{"formula": "Nb3Te2", "sg": "I4/mmm", "xc": "optB86b-vdW", "mean atomic volume [Å³/atom]": 22}
{"formula": "Ni3CrTe4", "sg": "P-43m", "xc": "DFT-r2SCAN", "mean atomic volume [Å³/atom]": 23}
{"formula": "BaPd5As3", "sg": "Cmcm", "xc": "DFT-r2SCAN", "mean atomic volume [Å³/atom]": 19}
{"formula": "MnMo3Sb4O4F36", "sg": "P1", "xc": "r2SCAN+rVV10", "mean atomic volume [Å³/atom]": 14}